First-principles data

formula  symmetry  system  method  remark  result  experiment
Fe₁₁Si₅  Pm3̄m, no. 221  iron-site manganese (next to 3 Fe and 5 Si), 1 out of 22  PBEsol  -  substitution energy 0.11 eV  -
Mo3Te4  R-3  N substituting for Te (3-fold site), 1 in 16  HSE06  -  calculated widest gap near the Fermi level 0.665 eV; calculated gap between filled and empty levels 0.000 eV  undoped Mo3Te4 (hR15, R-3): band gap = 0 eV (a metal, no gap)
Ta3C2  R-3m  (11-20) surface, 6.2 Å film  r²SCAN  -  density of states within about 0.2 eV of the Fermi level 0.668 states/eV per atom  -
InB3P2As2  Amm2  -  GAM  -  density of states within about 0.4 eV of the Fermi level 0.035 states/eV per atom  -
chi-WCo₃  -  tungsten-site germanium, 1 out of 6  BEEF-vdW  doubtful  net spin moment of the cell 6.133 μB  -
Mn₃WO₆  R3̄, no. 148  neutral manganese self-interstitial, 40 atoms per supercell  BEEF-vdW  not the ground state  net spin moment of the cell 63 μB; largest spin moment on one atom 4.465 μB  -
Bi2SSe2  -  sheet  HISS  doubtful  electron affinity 5.33 eV  -
Nb₆C₅N  P3̄1m, no. 162  -  PET-OMat-S (machine-learned potential)  -  volume 11.3 Å³/atom  -
MnFeGa₁₂  Amm2, no. 38  -  OFR2  -  density of states within about 0.4 eV of the Fermi level 0.370 states/eV per atom  -
Cr₃GaTiSe₈  R3m, no. 160  neutral titanium-on-chromium antisite, 26 atoms per supercell  Hartree-Fock  doubtful  calculated widest gap near the Fermi level 5.113 eV  -
Hf₄Mn₂Ir₄NiPtAl₄  I4̄2m, no. 121  -  LDA  -  density of states within about 0.4 eV of the Fermi level 0.495 states/eV per atom  -
W5Ag  Cmmm  -  PBEsol  -  density of states within about 0.2 eV of the Fermi level 0.897 states/eV per atom  -
hexagonal tungsten carbide  P6̄m2, no. 187  -  r²SCAN  -  lattice constant a 2.912 Å; lattice constant c 2.836 Å; density 15.61 g/cm³; mean distance to the nearest neighbour 2.199 Å; mean distance from W to its 6 nearest neighbours 2.199 Å  a = 2.9, c = 2.83 Å (hexagonal), density = 15.8 g/cm³ (297 K, approximate)
MgTaRuIr  F-43m  (110) surface, 19.8 Å film  r2SCAN+D3(BJ)-ATM+SOC  doubtful: it includes the strain energy of another functional's geometry  surface energy 2.94 J/m2  -
RbCrI₃  C2/m, no. 12  -  PBEsol  -  net moment 0.80 μB/atom  -
Hg2Zn4SeTe5  P3m1  neutral Te vacancy (site 2 of 5), 48-atom cell  HSE06  -  mean outward shift of the defect site's first shell of neighbours -0.357 Å; largest shift of a host atom 0.708 Å  -